Computed values

[HSE06] rock-salt yttrium mononitride: formation enthalpy = -1.82 eV atom⁻¹ [observed: formation enthalpy = -301 kJ/mol (298 K)]
[RPA] tetragonal rutile stannic oxide, r2SCAN-optimized structure (remark: from white Sn): formation enthalpy = -1.95 eV atom⁻¹ [observed: formation enthalpy = -580.7 kJ/mol (tetragonal, 298 K)]